Calculations on Y2CoCu (P4/mmm) with r²SCAN (remark: not the ground state) yield a formation energy of -0.19 eV/atom.

Calculations on tetragonal AgBaPS₄ (I4̄, tetragonal) with PBEsol (remark: doubtful: it relaxed to a cell whose proportions differ from the given one's by over 8%) yield a formation energy of -0.79 eV/atom.